We ran PET-OMat-S+D3(BJ) (machine-learned potential) on ordered InP0.8As0.2 (I-4) and found that its volume is 26.1 Å3/atom.